First-principles data

[r2SCAN+SOC] AuGeLa(11-20) surface in P-6m2, d_slab = 4.4 Å: average DOS within approximately ±0.2 eV of the Fermi level = 0.887 states/eV per atom
[PBEsol+D3] Br6GeSbTl in P312, point defect Li_i^×, 27-site supercell, all Δμ = 0 relative to the elemental phases (remark: doubtful: it includes the strain energy of another functional's geometry): ΔEf = -1.1 eV
[HSE03] Fe4RhZr5(110) surface in P4/mmm, d_slab = 8.9 Å (remark: doubtful): vacuum work function = 4.1 eV
[DFT-LDA] MnPdSi2Y, (100)-oriented film, approx. thickness 8 Å, Re instead of the outermost Mn (remark: doubtful): vacuum work function = 4.4 eV
[optPBE-vdW] C4HfZr4 in I4/m (remark: doubtful: it includes the strain energy of another functional's geometry): ΔHf = -0.9 eV per atom
[BEEF-vdW] Ag3Cu2 in R-3m, point defect Zn_Cu (next to 3 Ag and 9 Cu), 1/16 substitution: average DOS within approximately ±0.4 eV of the Fermi level = 0.291 states/eV per atom
[HSE06 hybrid DFT] BaSrScTiO6 in F-43m: ΔHf = -3.0 eV per atom
[HSE06 hybrid DFT] Al2AsGaSb2(100) surface in I-4m2, d_slab = 6.4 Å: conduction band minimum below the vacuum level = 4.7 eV
[r2SCAN meta-GGA] C4Nb3V3 in Amm2: B0 = 266 GPa
[revPBE0] KNaO6Ru2 in C2/c, point defect Ba_K, 1/4 substitution (remark: not the ground state): theoretical largest eigenvalue gap in the neighborhood of the Fermi level = 1.900 eV, theoretical occupied-unoccupied gap = 1.900 eV, total magnetic moment per cell = 7 Bohr magnetons, largest single-site spin moment (m_max) = 0.507 Bohr magnetons
[r2SCAN+D3(BJ)] AgGaP2SeS5 in P1: cell volume per atom = 21 Å3/atom
[r2SCAN meta-GGA] C2NTa4 in R-3m: cell volume per atom = 12 Å3/atom
[MS-PBEl] Ca6Cu2NiRh in Pm: theoretical E_gap = 0.0 eV
[r2SCAN meta-GGA] Cu4ZnAl3 in Pmma, neutral Cu vacancy (site 1 of 2), 32-atom cell, from the pure elements: ΔEf = 0.5 eV
[r2SCAN meta-GGA] HfS6Zr2, 2D sheet: ionization potential (IP) = 6.8 eV
[HSE06 hybrid DFT] Ta5Ti(001) surface in P2_1/m, d_slab = 16.0 Å: theoretical E_gap = 0.0 eV